{"compound": "zinc-blende GaP", "space_group": "F-43m", "system": "Zn on Ga's site next to interstitial H, charge -1, spin 1/2, about Cs symmetry", "method": "HSE06", "remark": "this charge is never the stable one", "net spin on all the Ga atoms [electrons]": 0.42, "net spin on all the H atoms [electrons]": 0.21, "net spin on all the P atoms [electrons]": 0.34, "net spin on all the Zn atoms [electrons]": 0.03}